First-principles data

gas-phase formation of AlCl2I and HCl from AlCl3 and HI by protonolysis; ωB97M-V//ωB97X-D3(BJ) (remark: this method missed its lab check on activation energies; the saddle lies below the separated products); activation enthalpy ΔH‡ at 298 K for the singlet pathway from isolated reactants 3.3 kJ/mol
bare ruthenium(0001), reaction Si(nBu)(OH)3 → C4H11O3Si* + H* (by C-H scission; Si(nBu)(OH)3 = butyltrihydroxysilane), 1.01 nm² cell; optB88-vdW//r2SCAN+rVV10 (remark: r2SCAN+rVV10 missed its lab check on barriers; crowded by its periodic images); activation energy E<sub>a</sub> referenced to the adsorbed state 0.67 eV; transition-state energy relative to the separated reactants -0.76 eV
Fd-3m Ge_(1−x)C_x with x = 0.781% (3.4×10²⁰ substitutional C atoms per cm³), periodic array of neutral dopants, at the undoped r2SCAN lattice, no spin-orbit coupling, conduction band edge taken at L; r2SCAN meta-GGA (remark: not checked against measurements); doping-induced shift of the lowest level of the split conduction band edge -0.447 eV; spectral weight of the lowest level of the split conduction band edge 8 %; doping-induced energy shift of the second level from the bottom of the split CB edge manifold -0.021 eV; spectral weight of the second-lowest level of the split conduction band edge 84 %
Re (single atom) / free-standing pristine 1L 1H-MoSe<sub>2</sub>; rev-vdW-DF2 on r2SCAN+rVV10 geometries (remark: not checked against measurements); through-sheet diffusion barrier from the deepest site 1.28 eV
gas-phase dissociative ionization e⁻ + Cu(nacnac)(CO) → Cu(nacnac)⁺ + CO + 2 e⁻, nacnac: N,N'-dimethyl-2,4-pentanediiminato; B2GP-PLYP-D3(BJ)//ωB97X-D3(BJ) (remark: not checked against measurements; spin-contaminated); reaction threshold energy from thermochemistry at 0 K 8.42 eV
In-Ga-Zn oxide (amorphous, 2:2:1 metal atomic ratio), Ga atom (bonded to 4 O; 3.91 Å from the defect) at interstitial H (charge -1; as a hydroxyl; nearest metals Zn at 2.3 Å, Ga at 2.4 Å, Ga at 2.4 Å, In at 2.8 Å and In at 2.9 Å); HSE06 on r2SCAN geometries (remark: such values missed their lab check; a learned potential made the glass; it may ionize in a larger cell; metals trap two of the electrons, and in HSE06 such forms are almost never as stable as charge +1; the sign means little, as η is near 1); ⁷¹Ga NMR quadrupolar coupling parameter C_Q -8.2 MHz
wurtzite GaN (P63mc), F on N's site next to interstitial H, charge +1, C1 symmetry, local vibrational mode: the highest of 4; r2SCAN meta-GGA; harmonic frequency shift on replacing the defect's hydrogen with deuterium -544.4 1/cm; harmonic H/D frequency ratio with the defect's H replaced by D 1.403
titanium–germanium neutral-atom pair in isolation, lowest electronic state found, classical scattering by the repulsive part of the potential, by centre-of-mass energy; scalar-relativistic MP2 (remark: not checked against measurements; less sure, as one determinant describes the pair poorly); transport cross section at 100 eV 3.70 Å²; transport cross section at 300 eV 2.22 Å²; transport cross section at 1000 eV 1.11 Å²; transport cross section at 3000 eV 0.566 Å²
gaseous InMeF(dmp), name: (3-dimethylaminopropyl)fluoro(methyl)indium; ωB97X-D3(BJ); Hirshfeld atomic charge of In 0.54 e; methyl ligand Hirshfeld charge q(Me) -0.18 e; Hirshfeld atomic charge of F -0.42 e; Hirshfeld charge on the 3-dimethylaminopropyl ligand 0.07 e
Al on the Si sublattice at the coincidence-site interface of B20 CoSi(001) and O-terminated α-quartz SiO<sub>2</sub>(0001), one solute atom per 1.54 nm², matched at 8:7 surface cells, rotated by 0°, SiO2 strained by 2.9% and 1.8%; r2SCAN meta-GGA (remark: this method missed its lab check; an idealized interface, with no sites tried inside the SiO2; the partner has distorted; the host has moments that may be an artifact; the interface was relaxed in a higher electronic state; the conductor would break within itself first; the fracture surfaces are metastable; the bare oxygen-rich face may have a lower form); solute-induced change in the work of separation per solute atom in the Rice-Wang model, solute on the CoSi side after fracture (negative = embrittling) 0.57 eV; ΔW<sub>sep</sub> (solute on the CoSi fracture surface) 0.06 J m⁻²
Σ41 (338)[1-10] symmetric tilt grain boundary in bcc W; r2SCAN meta-GGA (remark: this method missed its lab check); grain boundary energy (γ<sub>gb</sub>) 2.482 J m⁻²; ΔV/A 0.30 Å
cubic InAs (#216), iridium incorporated on the indium sublattice (Ir<sub>In</sub>); DD-RSH-CAM (remark: spin-orbit coupling matters here, and is left out; a less sure level; less sure for a partly filled d or f shell; a charge may not be stable; this method missed its lab check); (+1/+2) double donor level above the valence band 0.09 eV; (+1/+2) double donor level below the conduction band 0.44 eV
1L-In<sub>2</sub>S<sub>3</sub> (α-In<sub>2</sub>Se<sub>3</sub> type), in a form that is polar, but stacked as AbBaC, on the polar form's lattice; r2SCAN meta-GGA (remark: not checked against measurements); relative energy (polar phase set to zero) 4.51 meV per 5-atom cell
clean m-HfO<sub>2</sub>(-111), surface Hf atom (bonded to 6 O, and to Cl of the adsorbate; 1.2 Å below the adsorbate-free surface's top heavy atom; one of 2 alike) beside the adsorbed product of the step HfCl3* → HfCl2* + Cl* (earlier: HfCl4 dissociates at its bond to Cl), coverage 0.76 per nm²; r2SCAN on r2SCAN+rVV10 geometries (remark: the product may have lower forms); atoms-in-molecules (AIM) charge on Hf in the ground state 2.62 e; q<sub>Bader</sub>(Hf) with the core hole (hole charge included) 2.75 e; max–min spread in initial-state Hf 4f7/2 chemical shifts among like atoms 0.28 eV
gaseous SiCl2(NH2)⁺, singlet, cation of: amidodichlorosilicon; ωB97X-D3(BJ); zero point energy (ZPE) 0.853 eV; lowest harmonic frequency 195 1/cm; max. harmonic vib. freq. 3656 1/cm
oxygen interstitial (O_i) in a-In-Ga-Zn-O with In:Ga:Zn = 4:1:1, mean over sites; HSE06 hybrid DFT (remark: a learned potential made the glass; not checked against measurements, and a related check on crystals missed); (−2/0) transition level above the valence band 1.53 eV